Computed values

Calculations on a neutral Cu-on-Pt antisite in Pt2CuIn (I4/mmm) (32-atom cell) with DFT (r2SCAN) yield a mean density of states in a window of roughly ±0.4 eV centred on EF of 0.268 states/eV per atom.

Calculations on a tetragonal In₂AlNAs₂(100) slab (I4̄m2) (7.9 Å thick film) with HSEsol yield a calculated bandgap of 0.5 eV.